Simulation summary

Compound & Space group & Theory & Electron effective mass m* [m_0] \\
\hline
MgHg2Zn2Te5 & Imm2, #44 & DFT (PBEsol) & 0.04 \\
LiAgAl2Te2Se2 & C2 & BEEF-vdW & 0.19 \\